Simulation summary

sperrylite (PtAs2), (100) surface, As-terminated, with Pt beneath, from the bulk band edges / DFT (r2SCAN) / electron affinity: 5.03 eV
(101) Ba1 Bi2 Mg2 surface (space group I4/mmm, No. 139), Bi-terminated, with Mg beneath, from the bulk band edges / hybrid DFT (HSE06) / electron affinity: 3.80 eV
(100) Ga2 O1 Ti6 surface (space group Fm-3m, No. 225), Ti4O-terminated, with Ti2Ga2 beneath, from the bulk band edges / DFT (r2SCAN) / electron affinity: 4.00 eV
(100) ordered Hg0.25Zn0.75Se surface (space group Pmn21, No. 31), HgZnSe2-terminated, with Se beneath, from the bulk band edges / hybrid DFT (HSE06) / electron affinity: 4.32 eV
(001) Co1 H2 O2 surface (space group C2/m, No. 12), H-terminated, with O beneath, from the bulk band edges / r2SCAN+U+rVV10 / electron affinity: 0.12 eV
(01-12) F6 Sn1 Zn1 surface (space group R-3, No. 148), terminated by a half-occupied layer of F, with 2 F and ZnSn beneath, from the bulk band edges / DFT (r2SCAN) / electron affinity: 5.91 eV
Ca2SbF (space group Cmce), (001) surface, ending in Sb over Ca, from the bulk band edges / r2SCAN+rVV10 / electron affinity: 2.92 eV
(20-1) Mn3 O8 Zn3 surface (space group C2/m, No. 12), Zn-terminated, with O beneath, from the bulk band edges / DFT (r2SCAN) / electron affinity: 5.15 eV
(001) ordered Mg0.125Zn0.875O surface (space group Cm, No. 8), Zn2O2-terminated, with MgZnO2 beneath, from the bulk band edges / hybrid DFT (HSE06) / electron affinity: 4.30 eV
(110) cubic YOF surface (space group F-43m, No. 216), terminated by a half-occupied layer of YOF, with YOF beneath, from the bulk band edges / DFT (r2SCAN) / electron affinity: -0.03 eV
(001) Bi2 Ca2 O2 S3 surface (space group C2/m, No. 12), terminated by a half-occupied layer of S, with Bi beneath, from the bulk band edges / hybrid DFT (HSE06) / electron affinity: 3.01 eV
(11-20) In2 Mg1 O6 Ti1 surface (space group R3, No. 146), O-terminated, with O and O beneath, from the bulk band edges / hybrid DFT (HSE06) / electron affinity: 3.42 eV
(100) Cs1 O5 Se1 V1 surface (space group P21, No. 4), Cs-terminated, with O, O, a half-occupied layer of O, V and Se beneath, from the bulk band edges / hybrid DFT (HSE06) / electron affinity: 3.05 eV
(10-1) F1 Mo1 Nb15 O40 surface (space group C2, No. 5), O-terminated, with Nb (out of NbO), O, O (out of NbO), Nb (out of NbO), O, O (out of NbO), O, Nb (out of NbO), O, O (out of NbO), O and Nb beneath, from the bulk band edges / hybrid DFT (HSE06) / electron affinity: 4.00 eV
(001) Ca3 Co2 O6 surface (space group C2/c, No. 15), O-terminated, with CaCo beneath, from the bulk band edges / r2SCAN+U / electron affinity: 3.39 eV
Cd4TeSe2S (space group I-42m), (001) surface, ending in half a plane of Cd over 2 Se, from the bulk band edges / r2SCAN+rVV10 / electron affinity: 4.53 eV
(10-10) Co1 La1 O6 Se1 surface (space group P312, No. 149), LaO2-terminated, with Se beneath, from the bulk band edges / r2SCAN+U / electron affinity: 1.52 eV
(11-1) Ag2 Si1 Te3 surface (space group Cc, No. 9), Ag-terminated, with Ag and Te beneath, from the bulk band edges / hybrid DFT (HSE06) / electron affinity: 4.32 eV
(110) Co2 N4 Sr5 surface (space group P4/ncc, No. 130), terminated by a half-occupied layer of Sr, with CoN2 beneath, from the bulk band edges / hybrid DFT (HSE06) / electron affinity: 2.46 eV
K3NbS4 (space group Pnma), (001) surface, ending in S over 2 K, from the bulk band edges / r2SCAN+rVV10 / electron affinity: 2.10 eV
NdPO4 (space group P6222), (11-20) surface, ending in half a plane of O over half a plane of O, half a plane of Nd2P2, half a plane of O, 2 O, half a plane of O and NdP, from the bulk band edges / DFT (r2SCAN) (remark: 4f levels left out) / electron affinity: 1.83 eV
(010) Se9 V2 surface (space group C2/c, No. 15), terminated by 3 Se, with 2 Se beneath, from the bulk band edges / r2SCAN+rVV10 / electron affinity: 4.29 eV
GaAlSb2 (space group P-4m2), (100) surface, ending in AlSb over GaSb, from the bulk band edges / r2SCAN+rVV10 / electron affinity: 4.10 eV
Sr3Cu2Sc2O5S2 (space group I4/mmm), (103) surface, ending in ScO (out of CuScO2) over O, from the bulk band edges / hybrid DFT (HSE06) / electron affinity: 0.90 eV